Relaxed structures from a DFT study of these cases:
- the reaction C4H9S* → C4H9* + S* at a full inhibitor layer of butanethiol (bound by BuSH → C4H9S* + H*; 4.4 per nm²) on bare NiSi(010), in the setting Pnma, whose b is the shortest axis
- the reaction C4H9S* → C4H8 + SH* at a full inhibitor layer of butanethiol (bound by BuSH → C4H9S* + H*; 4.4 per nm²) on bare NiSi(010), in the setting Pnma, whose b is the shortest axis

They can include metastable forms and reference structures, such as a clean host or a free molecule. Learned potentials proposed many of the starting structures, and made any amorphous part.

A slab (C20H50Ni40S5Si40), relaxed in r2SCAN+rVV10 with the first 32 atoms held:
155
Lattice="10.1792 0 0 0 11.0949 0 0 0 30" pbc="T T F"
Si 4.181 0.468 6
Si 9.271 0.468 6
Si 1.636 2.305 6
Si 6.726 2.305 6
Ni 5.048 3.819 6
Ni 10.138 3.819 6
Ni 2.503 4.502 6
Ni 7.593 4.502 6
Si 4.181 6.016 6
Si 9.271 6.016 6
Si 1.636 7.853 6
Si 6.726 7.853 6
Ni 5.048 9.367 6
Ni 10.138 9.367 6
Ni 2.503 10.049 6
Ni 7.593 10.049 6
Ni 2.586 1.045 7.674
Ni 7.676 1.045 7.674
Ni 0.041 1.728 7.674
Ni 5.131 1.728 7.674
Si 3.453 3.242 7.674
Si 8.543 3.242 7.674
Si 0.908 5.079 7.674
Si 5.998 5.079 7.674
Ni 2.586 6.593 7.674
Ni 7.676 6.593 7.674
Ni 0.041 7.276 7.674
Ni 5.131 7.276 7.674
Si 3.453 8.79 7.674
Si 8.543 8.79 7.674
Si 0.908 10.626 7.674
Si 5.998 10.626 7.674
Si 4.189 0.473 9.324
Si 9.288 0.471 9.327
Si 1.65 2.322 9.332
Si 6.693 2.35 9.294
Si 4.183 5.995 9.316
Si 9.267 6.002 9.321
Si 1.636 7.858 9.319
Si 6.723 7.873 9.311
Ni 5.027 9.37 9.347
Ni 10.123 9.371 9.346
Ni 2.508 10.049 9.34
Ni 5.01 3.816 9.366
Ni 10.137 3.823 9.36
Ni 2.497 4.493 9.39
Ni 7.579 4.506 9.371
Ni 7.575 10.041 9.36
Ni 7.635 1.038 10.87
Si 0.956 10.683 10.945
Ni 2.63 1.07 10.999
Ni 5.103 1.714 11.048
Si 8.58 3.223 11.044
Si 0.886 5.136 11.04
Si 5.965 5.11 11.041
Ni 2.602 6.582 10.98
Ni 7.664 6.597 10.971
Ni 0.027 7.282 10.978
Ni 5.155 7.25 10.973
Si 3.432 8.731 11.008
Si 8.523 8.751 11.033
Si 5.904 10.636 11.048
Ni 0.092 1.759 11.066
Si 3.483 3.263 11.141
Si 9.199 0.405 12.442
Si 6.722 2.384 12.476
Ni 10.117 9.437 12.507
Ni 7.499 10.066 12.487
Si 1.671 2.357 12.646
Ni 10.141 3.886 12.636
Ni 7.553 4.458 12.568
Si 9.168 6.009 12.641
Si 1.543 7.821 12.583
Si 6.744 7.94 12.625
Ni 4.953 9.303 12.596
Ni 2.404 9.976 12.552
Si 4.105 0.352 12.702
Ni 2.443 4.525 12.658
Si 4.096 6.036 12.67
Ni 5.073 3.929 12.751
H 9.278 6.717 13.95
H 1.505 7.196 13.921
H 7.015 7.3 13.939
S 7.653 0.68 14.01
H 4.278 1.012 14.038
H 1.942 1.726 13.955
S 4.209 7.762 14.17
S 1.048 10.299 14.31
S 6.37 4.753 14.444
S 1.081 4.615 14.465
H 8.454 9.31 15.341
H 0.948 2.415 15.507
H 7.765 3.069 15.5
H 2.101 8.453 15.462
H 5.89 7.058 15.749
C 1.359 9.2 15.745
C 8.139 0.294 15.761
H 9.196 0.559 15.849
H 5.619 1.965 15.767
C 1.318 3.392 15.821
C 6.917 3.678 15.822
C 4.85 7.378 15.832
H 3.97 5.426 15.929
H 6.831 9.69 15.875
H 2.389 3.293 16.023
H 0.427 8.68 15.981
C 7.887 9.923 16.053
H 7.542 0.946 16.395
C 5.792 2.839 16.407
H 4.858 3.409 16.371
H 4.81 8.339 16.358
C 4 6.336 16.539
H 7.294 4.386 16.569
H 2.965 6.685 16.617
H 2.797 10.503 16.672
H 9.701 4.098 16.751
C 1.838 10.033 16.924
C 0.556 3.882 17.042
H 8.75 7.489 17.054
H 1.139 10.858 17.106
H 0.978 4.831 17.388
C 8.278 9.564 17.485
H 5.212 0.419 17.708
H 7.115 7.742 17.657
H 9.309 9.888 17.667
H 0.099 1.932 17.822
H 5.558 5.586 17.815
C 8.151 8.071 17.761
C 6.054 2.41 17.851
C 4.558 6.022 17.924
H 7.086 2.058 17.966
H 2.744 8.432 18.046
H 4.05 1.652 18.182
C 0.559 2.863 18.177
H 3.485 4.153 18.17
C 1.975 9.198 18.195
H 7.654 10.13 18.187
C 5.087 1.327 18.306
H 1.591 2.608 18.444
H 1.038 8.655 18.369
H 5.971 3.287 18.502
H 4.695 6.956 18.483
C 3.66 5.082 18.717
H 8.481 7.82 18.771
H 2.686 5.542 18.903
H 8.957 3.611 19.16
H 3.27 10.556 19.28
H 5.233 1.064 19.355
C 9.994 3.368 19.406
C 2.316 10.042 19.415
H 1.553 10.807 19.584
H 4.098 4.824 19.684
H 0.281 4.276 19.797
H 9.984 2.626 20.207
H 2.387 9.434 20.318

A slab (C16H42Ni40S5Si40), relaxed in r2SCAN+rVV10 with the first 32 atoms held:
143
Lattice="10.1792 0 0 0 11.0949 0 0 0 30" pbc="T T F"
Si 4.181 0.468 6
Si 9.271 0.468 6
Si 1.636 2.305 6
Si 6.726 2.305 6
Ni 5.048 3.819 6
Ni 10.138 3.819 6
Ni 2.503 4.502 6
Ni 7.593 4.502 6
Si 4.181 6.016 6
Si 9.271 6.016 6
Si 1.636 7.853 6
Si 6.726 7.853 6
Ni 5.048 9.367 6
Ni 10.138 9.367 6
Ni 2.503 10.049 6
Ni 7.593 10.049 6
Ni 2.586 1.045 7.674
Ni 7.676 1.045 7.674
Ni 0.041 1.728 7.674
Ni 5.131 1.728 7.674
Si 3.453 3.242 7.674
Si 8.543 3.242 7.674
Si 0.908 5.079 7.674
Si 5.998 5.079 7.674
Ni 2.586 6.593 7.674
Ni 7.676 6.593 7.674
Ni 0.041 7.276 7.674
Ni 5.131 7.276 7.674
Si 3.453 8.79 7.674
Si 8.543 8.79 7.674
Si 0.908 10.626 7.674
Si 5.998 10.626 7.674
Si 4.194 0.484 9.331
Si 9.282 0.479 9.329
Si 1.648 2.321 9.336
Si 6.694 2.344 9.295
Si 4.185 5.992 9.317
Si 9.268 5.993 9.317
Si 1.637 7.865 9.313
Si 6.716 7.873 9.308
Ni 7.57 10.043 9.347
Ni 2.514 10.058 9.326
Ni 5.015 3.815 9.366
Ni 10.134 3.817 9.36
Ni 2.497 4.492 9.395
Ni 7.581 4.496 9.38
Ni 5.024 9.376 9.352
Ni 10.122 9.376 9.363
Ni 7.627 1.033 10.868
Si 0.977 10.698 10.927
Ni 2.636 1.082 11.009
Si 0.881 5.134 11.038
Si 5.965 5.114 11.04
Ni 2.604 6.59 10.967
Ni 7.667 6.59 10.964
Ni 0.024 7.277 10.967
Ni 5.151 7.253 10.973
Si 3.423 8.742 11.006
Si 8.497 8.736 11.009
Ni 5.11 1.718 11.065
Ni 0.096 1.76 11.087
Si 8.589 3.224 11.069
Si 3.499 3.274 11.148
Si 5.907 10.639 11.058
Si 9.2 0.399 12.446
Ni 10.102 9.424 12.437
Si 6.734 2.387 12.497
Ni 7.503 10.051 12.48
Si 1.674 2.386 12.65
Ni 7.554 4.468 12.581
Ni 2.461 4.568 12.63
Si 9.175 6.016 12.647
Si 1.541 7.818 12.564
Si 6.731 7.931 12.614
Ni 4.941 9.299 12.597
Ni 2.384 9.968 12.573
Si 4.099 0.346 12.7
Ni 10.157 3.9 12.665
Si 4.106 6.088 12.696
Ni 5.078 3.957 12.762
H 1.536 7.215 13.913
H 7.007 7.272 13.912
S 7.629 0.819 14.015
H 4.256 0.993 14.041
H 1.912 1.749 13.961
H 9.288 6.718 13.96
S 4.183 7.841 14.231
S 0.92 10.396 14.227
S 1.181 4.653 14.475
S 6.356 4.785 14.461
H 8.087 1.191 15.262
H 5.377 2.107 15.345
H 2.655 2.904 15.33
H 0.819 8.25 15.361
H 7.703 3.098 15.548
H 6.082 7.226 15.608
C 0.708 9.29 15.673
C 1.917 3.572 15.773
C 6.796 3.639 15.821
C 5.067 7.569 15.806
H 0.365 2.106 15.877
H 9.855 9.437 16.005
C 5.659 2.717 16.211
H 4.196 5.653 16.158
H 5.111 8.571 16.247
H 4.775 3.32 16.443
H 2.452 4.276 16.416
H 2.713 9.431 16.407
H 9.492 4.275 16.517
C 0.87 2.801 16.56
H 7.066 4.294 16.655
C 4.32 6.597 16.699
H 4.596 0.245 16.812
C 1.7 9.646 16.767
H 3.313 6.977 16.906
H 1.664 10.723 16.97
H 6.888 1.233 17.182
H 1.395 2.185 17.303
C 10.026 3.686 17.268
C 5.979 1.809 17.394
C 4.828 0.855 17.69
H 9.281 3.046 17.753
H 1.128 5.351 17.82
H 6.052 5.926 17.776
H 1.376 7.8 17.827
H 3.92 1.409 17.949
C 5.066 6.344 18.005
C 1.426 8.872 18.053
H 6.203 2.419 18.277
C 0.464 4.625 18.297
H 0.435 9.146 18.434
H 5.059 0.184 18.519
H 4.103 4.45 18.451
H 5.254 7.298 18.512
H 9.875 5.19 18.827
H 3.471 8.829 18.761
C 4.305 5.41 18.936
H 1.051 4.076 19.038
C 2.482 9.129 19.118
H 3.342 5.842 19.22
H 2.534 10.192 19.369
H 4.865 5.209 19.851
H 2.275 8.575 20.036
